DFT results

rev-vdW-DF2 on r2SCAN+rVV10 geometries run on GeSe with an amorphous structure, reaction Ge-Se + NH3 → Ge-NH2 + H-Se of one molecule with one Ge-Se bond, for cleavage of one representative 2.4 Å bond between the attacked Ge, bound to 2 Se and 2 Ge, and the leaving Se, bridging 2 Ge at 94° (remark: barely checked against measurements; a learned potential made the glass; other bonds change too; probably about 0.2 eV too low, to judge by coupled cluster on molecules; a higher saddle may lie on the way) finished: TS energy (relative to the isolated molecule and bare glass) = 1.56 eV, activation energy relative to the molecule's lowest-energy state next to the bond = 1.26 eV
PBEsol ΔSCF on HSE06 geometries run on SiO2 on 4H-SiC(1-100), C atom (bonded to 4 Si at 1.82 to 2.00 Å; 2.0 Å from the defect's centre; 0.3 Å into the 4H-SiC from the interface) at a Si dangling bond (backed by three C) (charge -1; at the interface) in a stack (remark: atoms' shifts narrowly missed their lab check; one small model of the interface) finished: ΔEB(C 1s) relative to the same atom in the defect-free system = -0.92 eV, initial-state component of the C 1s CLS vs. the same atom in the defect-free cell = -0.78 eV, final-state (screening) contribution to the C 1s binding energy shift relative to the same atom in the defect-free structure = -0.14 eV